Cu₂GeS₃ (space group #44), substitutional arsenic impurity at the sulfur site (As_S) (next to 3 Cu and 1 Ge), 1 of 15 replaced; rev-vdW-DF2; density of states within about 0.4 eV of the Fermi energy: 0.211 states/eV per atom
Mg₂Pd₅P₂ (space group #123), substitutional gold impurity at the palladium site (Au_Pd) (14-fold site), 1 of 20 replaced; r²SCAN-L; density of states within about 0.4 eV of the Fermi energy: 0.233 states/eV per atom
MnAl₁₂ (space group #204); mTASK; density of states within about 0.4 eV of the Fermi energy: 0.236 states/eV per atom
Ag₇Sn (space group #225), neutral tin on the silver site (Sn_Ag) (next to 10 Ag and 2 Sn), periodic cell with 32 atoms; r²SCAN+rVV10+SOC; density of states within about 0.4 eV of the Fermi energy: 0.272 states/eV per atom
GaMgBi₂ (space group #123); DFT (r2SCAN) (remark: doubtful); density of states within about 0.4 eV of the Fermi energy: 0.438 states/eV per atom
Hf₃Ta₂NbN₆ (space group #156); optB86b-vdW; density of states within about 0.4 eV of the Fermi energy: 0.290 states/eV per atom
Ti₂MoPd (space group #123), substitutional hafnium impurity at the molybdenum site (Hf_Mo), 1 of 8 replaced; optB86b-vdW; density of states within about 0.4 eV of the Fermi energy: 0.809 states/eV per atom
NbMo₃Se₈ (space group #187), neutral vacancy on the molybdenum sublattice (V_Mo) (site 1 of 2), periodic cell with 36 atoms; r²SCAN+D3(BJ); density of states within about 0.4 eV of the Fermi energy: 0.446 states/eV per atom
PtSbSe (space group P213); hybrid DFT (HSE06); density of states within about 0.4 eV of the Fermi energy: 0.345 states/eV per atom
Cr₂GaC MAX phase; OFR2; density of states within about 0.4 eV of the Fermi energy: 0.890 states/eV per atom
HfFeCo₄ (space group #216); HSE03; density of states within about 0.4 eV of the Fermi energy: 0.466 states/eV per atom; spin polarisation in the vicinity of the Fermi level: -23.88 %; largest atomic spin magnetic moment: 3.310 μ_B
Zr8OsRu (space group P-1); hybrid DFT (HSE06); density of states within about 0.4 eV of the Fermi energy: 0.839 states/eV per atom; formation energy referenced to the I4/m phases of Zr₄Ru and Zr₄Os: -0.645 meV per atom
Tl4In3GaC6 (space group Pm); DFT-PBEsol; density of states within about 0.4 eV of the Fermi energy: 0.152 states/eV per atom
La₂Ni₃Zn₅ (space group #115), neutral vacancy on the nickel sublattice (V_Ni) (5-fold site), periodic cell with 30 atoms; DFT (r2SCAN); density of states within about 0.4 eV of the Fermi energy: 0.640 states/eV per atom
Pd₇Cu₃ (space group #12), neutral vacancy on the palladium sublattice (V_Pd) (site 1 of 4), periodic cell with 30 atoms; hybrid DFT (HSE06); density of states within about 0.4 eV of the Fermi energy: 0.600 states/eV per atom
low-temperature orthorhombic La₂NiO₄, substitutional phosphorus impurity at the oxygen site (P_O) (next to 2 Ni), 6.25% P-doped; hybrid DFT (HSE06); density of states within about 0.4 eV of the Fermi energy: 0.001 states/eV per atom; net spin magnetization integrated over the cell: 5 μ_B; largest atomic spin magnetic moment: 1.717 μ_B